r2SCAN meta-GGA run on Sr2ScAlO5 [Ima2] finished: maximum thickness-shear electromechanical coupling coefficient k² = 3.5 %, maximum clamped-film piezoelectric constant e_31,f = 0.77 C/m2, largest piezoelectric energy harvesting (PEH) figure of merit = 2.9 GPa
r2SCAN meta-GGA run on tetragonal AgGaGeO4 [I-4] finished: maximum thickness-shear electromechanical coupling coefficient k² = 6.7 %, maximum clamped-film piezoelectric constant e_31,f = 0.46 C/m2, largest piezoelectric energy harvesting (PEH) figure of merit = 3.2 GPa
r2SCAN+rVV10 and r2SCAN run on CuAu-I ordered In0.5Ga0.5As finished: maximum thickness-shear electromechanical coupling coefficient k² = 0.4 %, maximum clamped-film piezoelectric constant e_31,f = 0.18 C/m2, largest piezoelectric energy harvesting (PEH) figure of merit = 0.2 GPa
r2SCAN meta-GGA run on CuAlGeSe4 [I-4] finished: maximum thickness-shear electromechanical coupling coefficient k² = 0.2 %, maximum clamped-film piezoelectric constant e_31,f = 0.09 C/m2, largest piezoelectric energy harvesting (PEH) figure of merit = 0.09 GPa